Crystal; Space group; Case; Functional; Remark; Result
O1 Ti12 Zr6; R-3m; (01-11) facet; DFT (r2SCAN); -; work function 3.9 eV
Lu6Zn23; Fm-3m; -; DFT (r2SCAN); -; "shear modulus G 49 GPa; Young's modulus E 125 GPa"
orthorhombic CaZrO3; Pnma; -; r2SCAN, without spin-orbit coupling, over all directions; -; electron effective mass 1.00 m_e
Mg2 P4 Si1 Sn1; I-4; -; r2SCAN+rVV10; -; maximum directional lattice thermal conductivity at 300 K from the Boltzmann transport equation with r2SCAN 16.61 W/(m K)
C5 Co1 Mg4 Ni2; P-1; gap: own, wavelength: 193, period: 100, width: 30, height: 150; r2SCAN+rVV10, with independent particles; -; "n (film, λ = 193 nm) 1.78; imaginary refractive index k of the film at 193 nm 1.28"
Co2MnSn; Fm-3m; (311) surface; r2SCAN+rVV10; -; surface energy 2.0 J/m^2
Na1 Te2 Tl3; C2/m; (30-1) facet; r2SCAN+rVV10; -; surface energy 0.2 J/m^2
B1 Bi2 O5; Cmc21; (201) facet; DFT (r2SCAN); -; surface energy 0.5 J/m^2
Al5 Mn4 Ru1; P4/m; -; r2SCAN+DMFT at 600 K with a fixed double counting, paramagnetic, with an assumed rate for phonons; -; "ρ(T = 600 K) calculated within DMFT 142 μΩ·cm; DMFT Seebeck coefficient at 600 K -2.7 μV K⁻¹"
Ni6 Rh7; R-3m; -; r2SCAN+DMFT at 600 K with a fixed double counting, paramagnetic, with an assumed rate for phonons; with mostly assumed scattering; ρ(T = 600 K) calculated within DMFT 39 μΩ·cm
Cu5 P1 Zn1; P4/mmm; -; G₀W₀@r2SCAN; -; "τ_e at 2 eV (G₀W₀) 10.6 fs; electron IMFP at 2 eV (G0W0) 9.5 nm; electron IMFP at 5 eV (G0W0) 3.18 nm; τ_h at 2 eV (G₀W₀) 12.3 fs; inelastic scattering length of holes at 2 eV in the G0W0 approximation 2.8 nm"
Mn1 Na2 O3; C2/m; -; Boltzmann equation in r2SCAN+U; -; "wave-like tunneling fraction of the lattice thermal conductivity at 300 K from the Boltzmann transport equation with r2SCAN+U 4.65 %; mean fractional linewidth ⟨Γ/ω⟩ at T = 300 K from the r2SCAN+U phonon Boltzmann equation 1.17 %"
O12 P3 Ti1 V1 Zn1; R3c; -; r2SCAN+U; -; formation energy per atom -2.6 eV atom⁻¹
Ag2BeSiTe4; I-42m; -; r2SCAN with the gap of HSE06, with independent particles; -; "imaginary refractive index k of the film at 365 nm 0.80; n (film, λ = 365 nm) 3.53"
Zr3TaCo8; R3m; -; r2SCAN+DMFT at 600 K with a fixed double counting; with mostly assumed scattering; κ_el (DMFT, PM phase, T = 600 K) 24.0 W/(m K)
Ga1 S1 Sc3; Pnma; -; DFT (r2SCAN); -; cell volume per atom 20 Å^3/atom
B2 Nb1 Ni1; Pnma; -; DFT (r2SCAN); -; formation energy per atom -0.7 eV atom⁻¹
Co15 Ho2 Ni2; R-3m; -; DFT (r2SCAN); -; cell volume per atom 12 Å^3/atom
B20 CoSi; -; -; r2SCAN, from the Fermi surface; -; average plasma frequency 0.88 eV
CuAu-I Ga0.5Al0.5As; -; -; TASK; -; calculated band gap E_g 2.0 eV
stannite Cu2HgGeS4; -; -; strained cells' levels (r2SCAN, without spin-orbit coupling); -; CBM deformation potential E_def 5.6 eV
Cu1 Na1 O1; I4/mmm; -; r2SCAN+U+rVV10; -; formation energy per atom -1.1 eV atom⁻¹
Cd4 Li1 Sr1; P-6m2; (11-21) facet; DFT (r2SCAN); -; surface energy 0.7 J/m^2
BaSrGa4; P6/mmm; -; DFT (r2SCAN); -; cell volume per atom 27 Å^3/atom